CsBrF6 (space group R-3m)
functional: optB88-vdW
mean electron effective mass: 1.65 m_e

GaN (space group R3m), on the lattice of AlN
functional: DFT-r2SCAN
mean electron effective mass: 0.21 m_e
lab value: unstrained GaN (phase not stated): electron mass 0.2 m_e (weighted average over directions)

pyrite-type GeN2 (space group Pa-3)
functional: PBEsol+D3(BJ)
mean electron effective mass: 0.50 m_e

alpha-AgAlO₂, uniaxially strained by +1.5% along [11-20], zero transverse strain
functional: HLE16
mean electron effective mass: 0.48 m_e

C₅H₄N₂O₂ (space group P2₁/m)
functional: HSE06+D3(BJ)
mean electron effective mass: 2.69 m_e

KLiCrO₄ (space group I-4)
functional: MGGAC
mean electron effective mass: 5.02 m_e

zinc-blende BeS, -2% isotropic strain within the (001) plane
functional: DFT-HSE06
mean electron effective mass: 0.35 m_e

C₆H₁₁NO₂ (space group P-1)
functional: rVV10
remark: doubtful: the cell isn't fully relaxed
mean electron effective mass: 2.61 m_e

C22H14N2O2S (space group C2/c), -0.8% biaxial strain in the (100) plane
functional: rVV10
remark: doubtful
mean electron effective mass: 3.88 m_e

1T-Sc2CCl2 (space group P-3m1)
functional: rev-vdW-DF2
mean electron effective mass: 0.52 m_e

Cu₃NbTe₄ (space group I-42m)
functional: DFT-HSE06
remark: doubtful
mean electron effective mass: 0.38 m_e

KBeP (space group P6₃/mmc)
functional: revTPSS
mean electron effective mass: 0.43 m_e

Tl₂PbMo₂O₈ (space group R-3m)
functional: OFR2
remark: doubtful
mean electron effective mass: 1.77 m_e

ordered Ga₀.₈₇₅Al₀.₁₂₅S (space group P3m1), -1% isotropic strain within the (0001) plane
functional: rVV10
mean electron effective mass: 0.53 m_e

NaCl₃ (space group R-3m), +0.5% uniaxial strain parallel to [1-100]
functional: DFT-PBEsol
mean electron effective mass: 0.73 m_e

CdPb2ZnO4 (space group Imm2), at 5 GPa
functional: DFT (LDA)
mean electron effective mass: 0.57 m_e

InGa6As5P2 (space group Imm2)
functional: DFT-PBEsol
mean electron effective mass: 0.04 m_e

chalcopyrite ZnGeP₂, -1.5% biaxial strain parallel to (110), zero out-of-plane strain
functional: DFT-r2SCAN
mean electron effective mass: 0.36 m_e

LaNa₃Se₃ (space group R-3)
functional: LDA (VWN)
mean electron effective mass: 0.32 m_e

Na₂ZnSiSe₄ (space group I-4), P = 4 GPa
functional: DFT-HSE06
mean electron effective mass: 0.22 m_e

TlAlPo₂ (space group I4/mcm)
functional: DFT (LDA)
remark: doubtful: the gap is so narrow that the bands may be inverted
mean electron effective mass: 0.27 m_e

B4SbAsP2 (space group Pm), +4.5% shear strain between [010] and [001]
functional: DFT-r2SCAN
mean electron effective mass: 0.31 m_e

ordered Mg₀.₅Cd₀.₂₅Zn₀.₂₅S (space group P3m1), +1.2% isotropic strain within the (0001) plane
functional: DFT-HSE06
mean electron effective mass: 0.24 m_e

ordered Na₂AgI₂.₅Cl₀.₅ (space group C2/m)
functional: DFT-HSE06
mean electron effective mass: 0.27 m_e